DFT results

formula & system & functional & mean Zn–C bond distance [Å] & mean Zn–O bond distance [Å] & nearest H–H distance between neighbouring molecules [Å] & closest intermolecular C···H contact [Å] & nearest C–C distance between neighbouring molecules [Å] & closest intermolecular Zn···C contact [Å] \\
\hline
solid Zn4(C5H9O)4(Et)4 (C5H9O has SMILES [O-]CC1CCC1) & molecular crystal, space group I41/a, 2 formula units per primitive cell & rev-vdW-DF2 & 1.964 & 2.095 & 2.21 & 2.91 & 3.75 & 4.29 \\